First-principles data

single W adatom on the Mo(110) surface alloy with 25 at.% Cr in the outermost layer by PBEsol (remark: the same calculation in r2SCAN+rVV10 missed its lab check on metal adatoms; the added element's arrangement is assumed) => energy of adsorption from the free atom (negative for stable adsorption) -7.724 eV
isolated Al adatom on Cu(110) by RPBE (remark: the same calculation in r2SCAN+rVV10 missed its lab check on metal adatoms) => energy of adsorption from the free atom (negative for stable adsorption) -3.318 eV
a single Ag adatom on bare TaC(100) by RPBE (remark: the same calculation in r2SCAN+rVV10 missed its lab check on metal adatoms) => energy of adsorption from the free atom (negative for stable adsorption) -1.157 eV
isolated Cu adatom on Os(0001) by RPBE (remark: the same calculation in r2SCAN+rVV10 missed its lab check on metal adatoms) => energy of adsorption from the free atom (negative for stable adsorption) -2.980 eV
single H adatom on bare CoSi2(111), ending in a Si-Co-Si trilayer by r²SCAN+rVV10 (remark: not checked against measurements) => energy of adsorption from the free atom (negative for stable adsorption) -2.952 eV
isolated Cu adatom on a pseudomorphic Ru monolayer on Pt(111) by RPBE (remark: the same calculation in r2SCAN+rVV10 missed its lab check on metal adatoms; the added element's arrangement is assumed) => energy of adsorption from the free atom (negative for stable adsorption) -3.110 eV
a single Cu adatom on one layer of pseudomorphic Co on Rh(111) by r²SCAN+rVV10 (remark: this method missed its lab check on metal adatoms; a lower site may have been missed; the added element's arrangement is assumed) => energy of adsorption from the free atom (negative for stable adsorption) -3.444 eV
a single P adatom on Hf(0001) by PBEsol (remark: not checked against measurements) => energy of adsorption from the free atom (negative for stable adsorption) -5.863 eV
a single Ti adatom on W(110) under 1.5% of biaxial compression by PBEsol (remark: the same calculation in r2SCAN+rVV10 missed its lab check on metal adatoms) => energy of adsorption from the free atom (negative for stable adsorption) -5.856 eV
F monomer on monolayer MoTe2 by rev-vdW-DF2 (remark: not checked against measurements) => energy of adsorption from the free atom (negative for stable adsorption) -2.536 eV
isolated S adatom on Ir(111) by RPBE (remark: not checked against measurements) => energy of adsorption from the free atom (negative for stable adsorption) -4.836 eV
a single H adatom on bare ZrN(100) by RPBE (remark: not checked against measurements; the program warned about an electronic state) => energy of adsorption from the free atom (negative for stable adsorption) -2.406 eV
Ga monomer on monolayer MoS2 by rev-vdW-DF2 (remark: the same calculation in r2SCAN+rVV10 missed its lab check on metal adatoms) => energy of adsorption from the free atom (negative for stable adsorption) -1.335 eV
individual Ag adatom on the (110) face of silver by PBEsol (remark: the same calculation in r2SCAN+rVV10 missed its lab check on metal adatoms) => energy of adsorption from the free atom (negative for stable adsorption) -2.824 eV
a single Ti adatom on bare β-Mo2N(001) by rev-vdW-DF2 (remark: the same calculation in r2SCAN+rVV10 missed its lab check on metal adatoms) => energy of adsorption from the free atom (negative for stable adsorption) -4.744 eV
a single P adatom on Ti(0001) by PBEsol (remark: not checked against measurements; the program warned about an electronic state) => energy of adsorption from the free atom (negative for stable adsorption) -6.092 eV
single Mo adatom on the Al(111) surface alloy with 25 at.% Cu in the outermost layer by r²SCAN+rVV10 (remark: this method missed its lab check on metal adatoms; the adatom is metastable, as it's lower once it enters or rearranges the surface; the adatom is partly embedded, or the surface buckles under it; functionals disagree on its spin; the added element's arrangement is assumed) => energy of adsorption from the free atom (negative for stable adsorption) -3.451 eV
isolated chromium atom adsorbed on the graphene basal plane by PBEsol (remark: the same calculation in r2SCAN+rVV10 missed its lab check on metal adatoms) => energy of adsorption from the free atom (negative for stable adsorption) -0.519 eV